Simulation summary

| compound | symmetry | case | functional | remark | result |
|---|---|---|---|---|---|
| Zr₂Al₄C₅ | No. 12 | Sc_Zr, 1 in every 6 substituted | DFT (LDA) | doubtful: it includes the strain energy of another functional's geometry | substitution energy 0.67 eV |
| MoCaSiO₅ | No. 15 | Vac_O (q = 0) (site 2 of 3), periodic cell with 32 atoms | HSE03 | doubtful | theoretical maximum gap around the Fermi energy 0.770 eV |
| Hf₂Ge | No. 140 | Al_Ge, 1 in every 8 substituted | DFT-r2SCAN | - | DOS near E_F (about ±0.4 eV) 0.447 states/eV per atom |
| Ga₁₂Mn (001) surface | No. 204 | 7.5 Å thin film | DFT-PBEsol | - | nearest-neighbor distance averaged over all atoms 2.637 Å; slab thickness between the outermost nuclei 6.379 Å; min. internuclear distance 2.613 Å |
| Mg3BN3 | P4/mmm | - | DFT-HSE06 | - | theoretical maximum gap around the Fermi energy 1.200 eV; theoretical occupied-unoccupied gap 1.200 eV |
| W2PtPd3 | Pmm2 | (110) surface, 9.0 Å film | MS0 | doubtful: it includes the strain energy of another functional's geometry | specific surface energy 2.26 J m⁻² |
| ZnBeGe₂N₄ | No. 82 | Pb_Ge (site 2 of 2), 1 in every 10 substituted | r2SCAN+rVV10 | - | substitution energy 3.20 eV |
| MoN (molybdenum mononitride) | No. 194 | Sr_Mo (site 1 of 2), 1 in every 16 substituted | r2SCAN+SOC | - | DOS near E_F (about ±0.4 eV) 0.373 states/eV per atom |
| Mg2CoAl3 | P63/mmc | neutral Al vacancy, 36-atom cell | r2SCAN+rVV10 | - | DOS near E_F (about ±0.4 eV) 0.484 states/eV per atom |
| Al₄Mo₁₁Nb | No. 38 | Ga_Al (next to 11 Mo and 1 Nb), 1 in every 8 substituted | DFT-PBEsol | - | DOS near E_F (about ±0.4 eV) 0.417 states/eV per atom |
| Cu₂Pd₆Ge (100) surface | No. 12 | 8.0 Å thin film | HISS | - | work function 4.63 eV |
| Al₆Rh₃Co₂Pt | No. 65 | - | PET-OMat-S (machine-learned potential) | - | shear sound speed (polycrystalline) 2.612 km/s; elastic Debye temperature θ_D 371.1 K |
| Au₂Ni | - | (001)-oriented film, film thickness ~13 Å | BEEF-vdW | - | DOS near E_F (about ±0.2 eV) 0.816 states/eV per atom; electron spin polarization in an energy window around E_F -41.12 %; maximum local spin moment 0.326 μB |
| MgSr₂PoO₆ | No. 12 | Te_Po, 1 in every 4 substituted | DFT-r2SCAN | doubtful | substitution energy -2.46 eV |
| Sc3Zn4Si2 | P-62m | (10-10) surface, 5.6 Å film | DFT-PBEsol | - | DOS near E_F (about ±0.2 eV) 0.493 states/eV per atom |
| MoWSSe₃ | No. 11 | atomically thin sheet, 4-layer-thick film | HISS | - | electron effective mass 1.15 m_e |
| SnZnGe2O6 | C2/c | (001) surface, 10.6 Å film | rev-vdW-DF2 | - | E_vac − E_VBM 6.10 eV |
| PdRh₃ | No. 123 | - | DFT-HSE06 | - | DOS near E_F (about ±0.2 eV) 1.067 states/eV per atom; Fermi-surface average of v_F 4.635 10⁵ m/s |
| Al₃Cu₇ (100) surface | No. 12 | 6.4 Å thin film | HISS | doubtful | DOS near E_F (about ±0.2 eV) 0.311 states/eV per atom |
| CaSrN₄ | No. 5 | Ba_Ca, 25% Ba-doped | DFT-HSE06 | - | DOS near E_F (about ±0.4 eV) 0.355 states/eV per atom |
| Mn₄TiZr (101̄0) surface | No. 164 | 12.4 Å thin film | DFT-r2SCAN | doubtful: it includes the strain energy of another functional's geometry | specific surface energy 2.62 J m⁻² |
| Mo₃TaGe₇Si | No. 6 | Hf_Mo (next to 9 Ge), 1 in every 6 substituted | DFT-PBEsol | - | substitution energy 0.02 eV |
| AlCo₄Nb | No. 216 | - | DFT-r2SCAN | - | DOS near E_F (about ±0.4 eV) 0.959 states/eV per atom; electron spin polarization in an energy window around E_F -47.62 %; maximum local spin moment 1.655 μB |
| Cu₂Sb₂S₅ | No. 12 | - | r2SCAN+D3(BJ)-ATM+SOC | - | DOS near E_F (about ±0.2 eV) 0.557 states/eV per atom |
| Y₂CaSe₄ (110) surface | No. 74 | 5.8 Å thin film | HSEsol+SOC | - | electron affinity (EA) 3.03 eV |
| IrRh4 | - | (110) film, about 8 Å thick ({210} on the underlying cubic axes) | mBEEF | - | work function 4.65 eV |
| Sc3RuCo2Sn3 | P-62m | In substituting for Sn, 1 in 9 | DFT-r2SCAN | - | DOS near E_F (about ±0.4 eV) 0.628 states/eV per atom; electron spin polarization in an energy window around E_F -23.43 %; total spin moment per cell 4.515 μB; maximum local spin moment 1.452 μB |
| Sn₃Nb₂Zr₃ | No. 193 | - | TM | - | DOS near E_F (about ±0.4 eV) 0.690 states/eV per atom |
| Al₂MgBaSi | No. 44 | Vac_Ba (q = 0), periodic cell with 25 atoms | r2SCAN+D3(BJ)-ATM | - | DOS near E_F (about ±0.4 eV) 0.268 states/eV per atom |
| Na₃TaS₄ (sodium tetrathiotantalate) | No. 121 | Cd_Na (site 1 of 2), 1 in every 15 substituted | DFT (LDA) | doubtful: the moment doesn't fit the electron count, so bands are partly filled on this k-mesh | total spin moment per cell 0.669 μB; maximum local spin moment 0.137 μB |
| HfTeHI | R3m | sheet, 1 layer | HSE06+D3(BJ) | - | electron effective mass 1.00 m_e |
| Sc₂FeGe₂ | No. 71 | - | HISS | - | theoretical bandgap 0.00 eV |